{"compound": "an O vacancy with added NH near the interface of monoclinic HfO2(001) on amorphous SiO2", "system": "0.2 Å into the monoclinic HfO2 from interface 1", "method": "DFT (r2SCAN)", "remark": "one site in one model; this method missed its lab check", "nitrogen-hydrogen bond length, charge state 0 [Å]": 1.018, "ν̃_harm(N-H), charge state 0 [cm⁻¹]": 3470, "anharmonic N–H stretching frequency, charge state 0 [cm⁻¹]": 3324, "N-D stretch frequency in the harmonic approximation, charge state 0 [cm⁻¹]": 2536, "anharmonically corrected N-D stretch wavenumber for charge state 0 [cm⁻¹]": 2457}
{"compound": "a-InGaZnO (In:Ga:Zn = 3:1:1)", "system": "O atom (bonded to 1 In and 3 Zn; 3.70 Å from the defect) at interstitial H (charge +1; as a hydroxyl; nearest metals Zn at 2.4 Å, Zn at 2.4 Å, In at 2.7 Å, In at 2.9 Å and Ga at 3.0 Å)", "method": "HSE06 on r2SCAN geometries", "remark": "such values missed their lab check; a learned potential made the glass", "oxygen-17 quadrupolar coupling C_Q [MHz]": -1.51}
{"compound": "amorphous Ga-Zn oxide (Ga:Zn = 5:1)", "system": "Ga atom (neighbours O at 1.83, 1.83, 1.84 and 1.85 Å; nearest metal Ga at 2.79 Å; 3.03 Å from the defect) at interstitial H (charge +1; as a hydroxyl; nearest metals Ga at 2.4 Å, Ga at 2.5 Å, Ga at 2.9 Å, Ga at 3.0 Å and Ga at 3.0 Å)", "method": "r2SCAN ΔSCF", "remark": "not checked against measurements; a learned potential made the glass; without the cell's charged background, about 0.2 eV higher per unit of positive charge", "ΔEB(Ga 2p) with respect to the pristine-film Ga average [eV]": 0.19}
{"compound": "Ge-H bond cleavage in GeH2(SiH3)-H (a cluster model of SiGe) by F⁻ in aqueous solution", "system": "3 extra explicit H2O, [etchant] = 1 M, direct route, no adduct", "method": "ωB97M-V/SMD//B3LYP-D4", "remark": "this method missed its lab check; ωB97M-V's barriers for Ge and SiGe are far above those from measured etch rates", "log10 of the pseudo-first-order Eyring rate constant per bond in s⁻¹ at 25 °C and 1 mol/L etchant": -17.0, "decimal logarithm of the second-order Eyring rate coefficient per bond in dm³ mol⁻¹ s⁻¹ at 25 °C and infinite dilution": -17.0}